Simulation summary

Calculations on a substitutional fluorine impurity (F_O) in amorphous In-Ga-Zn-O of composition In:Ga:Zn = 2:3:1 (O site, originally CN = 4 with r(Ga–O) = 1.95, 2.12 Å and r(In–O) = 2.13, 2.30 Å) with r2SCAN (remark: a learned potential made the glass; not checked against measurements; one site in one model) yield a Fermi level, counted upwards from the conduction band minimum, at which the ion takes two electrons and parts into a neutral O vacancy and a distant ion (charge +1) of 0.85 eV.